Calculated properties

At the DFT-r2SCAN level, the CuZn₂AlS₄ (110) surface in No. 82 shows an E_surf of 0.78 J/m².

According to DFT-r2SCAN, the V₂SiC (101̄2) surface in No. 194 has an E_surf of 2.45 J/m².

At the DFT-r2SCAN level, the zinc-blende BeS (110) surface shows an E_surf of 0.71 J/m².

At the DFT-r2SCAN level, the (11-23) surface of Na2Sr2Ag15 in R-3m shows an E_surf of 0.79 J/m².

According to DFT-r2SCAN, the ThTiO₄ (310) surface in No. 141 has an E_surf of 0.96 J/m².

According to DFT-r2SCAN, the Nb₂V₃Si₄ (110) surface in No. 14 has an E_surf of 2.16 J/m².

According to DFT-r2SCAN, the Fe₂Co₃Al (010) surface in No. 65 has an E_surf of 2.41 J/m².

According to r2SCAN+rVV10, the CuGaTeS (101) surface in No. 24 has an E_surf of 0.49 J/m².

According to DFT-r2SCAN, the (210) surface of B20 CoSi in P213 (no spin) has an E_surf of 2.25 J/m².

According to DFT-r2SCAN, the Hf₅ZrN₅ (201) surface in No. 12 has an E_surf of 2.04 J/m².

According to r2SCAN+rVV10, the (001) surface of Ga3AsTeSe2 in Cm (remark: may be polar) has an E_surf of 0.63 J/m².

At the r2SCAN+rVV10 level, the CdSn₂As₂ (101̄1) surface in No. 166 shows an E_surf of 0.51 J/m².

According to DFT-r2SCAN, the (20-1) surface of Cs2PaF7 in C2/c has an E_surf of 0.20 J/m².

At the DFT-r2SCAN level, the La₂ZnO₄ (001) surface in No. 64 shows an E_surf of 0.99 J/m².

According to DFT-r2SCAN, the Th₃In₂C (211) surface in No. 213 has an E_surf of 1.07 J/m².

At the DFT-r2SCAN level, the Sr₃Sc₄O₉ (101̄7) surface in No. 146 shows an E_surf of 1.24 J/m².